First-principles data

| Formula | Space group | System | Functional | Remark | Result | observed |
|---|---|---|---|---|---|---|
| Cd12GdLa3 | P-6m2 | - | MACE-MPA-0 (machine-learned potential) | - | formation energy -0.3 eV atom⁻¹ | - |
| CsCuNa2S2 (100) surface | I4/mmm | 9.9 Å thick film | HSE | - | computed band gap 2.5 eV | - |
| Ge13Si | R3 | germanium-site phosphorus (site 1 of 5), with 3.85% phosphorus | r²SCAN | - | lattice parameter along the a axis 10.60 Å; unit-cell edge length c 9.779 Å; doped-site bond distance d_avg, averaged over the 4 nearest neighbours 2.412 Å; relative change in volume per atom 0.198 % | - |
| RuRhCoAl | P3m1 | (11-20) surface, 6.8 Å film | LDA | - | workfunction 4.7 eV | - |
| TiSiC2 | P-4m2 | (100) surface, 7.9 Å film | r²SCAN | - | computed band gap 0.7 eV | - |
| GaIn4P5 | I-4 | neutral interstitial hydrogen, pure-element reservoirs, 30-atom supercell | r²SCAN | - | formation enthalpy 2.0 eV | - |
| Mg4Au3As | R-3m | - | SOGGA | - | N(E) within ~0.4 eV of E_F 0.278 states/eV per atom | - |
| CCsFO3Pb | P-6m2 | carbon-site germanium, site fraction 1/6 | HSE | doubtful: the cell's symmetry or starting geometry may have kept it from a lower structure | energy of substitution 2.0 eV | - |
| C2Ge3Si7 | Cm | carbon-site sulfur (next to 2 Ge and 2 Si), site fraction 1/6 | GFN1-xTB (tight binding) | - | N(E) within ~0.4 eV of E_F 0.170 states/eV per atom | - |
| B2Ni3Pt2 (110) surface | C2/m | 8.4 Å thick film | GGA-PBEsol | - | workfunction 5.4 eV | - |
| Ta6W5Mo | Immm | - | r²SCAN | - | lattice parameter along the a axis 4.559 Å; cell parameter along the b axis 6.447 Å; unit-cell edge length c 13.69 Å | - |
| delafossite CuO2Y | R-3m | - | SCAN | - | computed largest spacing between adjacent energy levels near the Fermi level 2.959 eV; computed E_gap (HOMO-LUMO) 2.959 eV | CuO2Y (phase not stated): optical gap 3.5 eV |
| RhNi3 | - | (100) film, about 8 Å thick ({0001} on the underlying hexagonal axes), with Pd for the outermost Ni | LDA | - | N(E) within ~0.2 eV of E_F 1.615 states/eV per atom; spin polarization ratio near the Fermi energy -20.86 %; largest local magnetic moment (spin contribution) 0.749 Bohr magnetons | - |
| C2Hf4N3Nb (010) surface | Cm | 6.8 Å thick film | r2SCAN+D3(BJ) | doubtful | N(E) within ~0.2 eV of E_F 0.279 states/eV per atom | - |
| As6Ga5In3P2 | P1 | gallium-site lead (site 1 of 5), site fraction 1/10 | PET-OMat-S (machine-learned potential) | - | energy of substitution 1.2 eV | - |
| Co2NiCu5 | Pmm2 | neutral Co-on-Cu antisite (site 4 of 5), 32-atom cell | r²SCAN | - | N(E) within ~0.4 eV of E_F 0.610 states/eV per atom; spin polarization ratio near the Fermi energy -46.75 %; total spin moment m_s of the cell 17.42 Bohr magnetons; largest local magnetic moment (spin contribution) 1.957 Bohr magnetons | - |
| Pb3TeO4I2 | Amm2 | (010) surface, 11.4 Å film | LDA | - | electron affinity (EA) 4.6 eV | - |
| Ca2Ni2Zn | Immm | - | r2SCAN+rVV10 | - | N(E) within ~0.4 eV of E_F 0.514 states/eV per atom | - |
| Ge3N8Si2Sn | C2/m | neutral antisite silicon on the germanium sublattice (6-fold site), pure-element reservoirs, 28-atom supercell | HSE | doubtful: it includes the strain energy of another functional's geometry | formation enthalpy -2.4 eV | - |
| CsKS (100) surface | P4/nmm | 12.6 Å thick film | LDA | - | electron affinity (EA) 1.6 eV | - |
| CaCu2MgP2 | P-3m1 | - | GGA-PBEsol | - | formation energy -0.7 eV atom⁻¹ | - |
| Nb13Ti3 | Amm2 | niobium-site tin (site 3 of 7), site fraction 1/26 | HSE | doubtful: the cells may differ in a second way, such as a distortion that only some of them made, so their differences needn't come from the stated change | energy of substitution -1.1 eV | - |
| Ga2La3Rh4 | C2/m | neutral vacant rhodium site (next to 3 Ga, 4 La and 3 Rh), pure-element reservoirs, 27-atom supercell | MACE-MPA-0 (machine-learned potential) | - | formation enthalpy 1.2 eV | - |
| Al2GeO5 | Pnnm | - | MACE-MPA-0 (machine-learned potential) | - | formation energy -2.7 eV atom⁻¹ | - |